CdAl2S4 (cadmium aluminum sulfide) in P-42m, no. 111 / LDA / computed smallest direct gap: 2.591 eV [experiment: CdAl2S4 (tetragonal, I-4): band gap 4.2 eV (approximate)]
In2Al2PAs3 in R3m / r2SCAN / computed band gap: 1.0 eV
In2GaN3 in P-3m1 / PET-OMAD-S (machine-learned potential) / volume: 12 Å³ per atom
F4Rb2V in I4/mmm, no. 139, (001)-plane biaxial strain: +0.5% / MACE-MPA-0+D3(BJ) (machine-learned potential) / volume: 18 Å³ per atom
CdInSbTe in R3m, no. 160 / PBEsol (remark: doubtful: the gap is so narrow that the bands may be crossed or inverted) / computed band gap: 0.1 eV
F4In3LuO4 in P1, no. 1 / r2SCAN (remark: doubtful) / hole mass (harmonic mean over directions): 1.627 m_e
Cr3Si-type Mo3Sn / r2SCAN / Poisson's ratio (Hill average): 0.292 / longitudinal speed of sound in a polycrystal: 6.110 km/s / transverse speed of sound in a polycrystal: 3.314 km/s / elastic Debye temperature: 431.9 K
CsIn2KO2 in Cm, no. 8 / HSE06 / computed smallest direct gap: 1.934 eV / hole mass (harmonic mean over directions): 1.069 m_e / shear modulus (Hill average): 11.68 GPa / Young's modulus (Hill average): 29.39 GPa / Poisson's ratio (Hill average): 0.258 / longitudinal speed of sound in a polycrystal: 2.798 km/s
Cd2InLiSe2Te2 in Fmm2, no. 42 / HSE06 / energy of formation: -0.8 eV per atom
ordered Cs0.5Rb0.5S in Imm2, no. 44 / LDA / computed smallest direct gap: 1.827 eV
NbW4 in I4/mmm, no. 139 / PBEsol+DMFT / largest lasting moment of a d shell in the paramagnet: 0.000 μB / largest instantaneous moment of a d shell: 1.703 μB / mass enhancement of the quasiparticles: 1.017
C2N3Ru2W3 in P-6m2, no. 187 / r2SCAN / net moment: 0.2 μB per atom
VW in Fd-3m, no. 227, (111)-plane biaxial strain: +1.5% / PBEsol / volume: 15 Å³ per atom
Cl4SSc4Se3 in Fmm2, no. 42 / r2SCAN+rVV10 / computed band gap: 1.8 eV
Ca3Cu2P4Zn2 in P-3m1, no. 164, uniaxial strain ∥ [0001]: -4.5% / LDA (remark: doubtful: the gap is so narrow that the bands may be crossed or inverted) / computed band gap: 0.0 eV
In4AlN5 in R3m / PET-OMat-S (machine-learned potential) / volume: 15 Å³ per atom
Cu2ZnSnS4 in I-4 / PBEsol+D3(BJ) / computed band gap: 0.2 eV
Bi3La4PbZr4 in I4mm, no. 107 / PBEsol / computed band gap: 0.0 eV
Ag3C6LiNa2 in R32, no. 155 / HSE06 / energy of formation: 0.4 eV per atom
AlHg2 in P63mc, no. 186 / PBEsol / density of states within about 0.2 eV of the Fermi level: 0.363 states/eV per atom
NiAs-type MgSe in P63/mmc / r2SCAN / density: 4.192 g/cm³ / mean distance to the nearest neighbour: 2.735 Å / lattice constant a: 3.841 Å / lattice constant c: 6.404 Å / shortest distance from Mg to another atom: 2.735 Å [experiment: MgSe (cubic): density 4.2 g/cm³]
ordered InP0.25As0.75 in P-4m2, no. 115 / r2SCAN (remark: without LO-TO splitting) / top optical phonon: 306 cm⁻¹
Zr4Ag in I4/mmm / PBEsol / resistivity at 300 K: 54 μΩ cm
InGaAl2O6 in R3m / MACE-MPA-0 (machine-learned potential) / shear modulus (Hill average): 77.41 GPa / Young's modulus (Hill average): 203.5 GPa / elastic constant C11: 282.0 GPa / elastic constant C12: 181.5 GPa / elastic constant C13: 104.9 GPa / elastic constant C33: 304.1 GPa